Calculated properties

Compound & Case & Theory & Remark & Lowest-energy charge state throughout the 4H-SiC gap [e] \\
\hline
Si vacancy with added 4 H near the interface of SiO2 on the polar faces of 4H-SiC & 0.7 Å into the 4H-SiC from interface 1, the Si face, (0001), of 4H-SiC against SiO2 & DFT-HSE06 & one site in one model; shallow levels aren't counted & 0.00 \\